Calculated properties

gaseous MnI⁻, sextet, anion of: manganese monoiodide | ωB97X-D3(BJ) | distance between Mn and I: 2.879 Å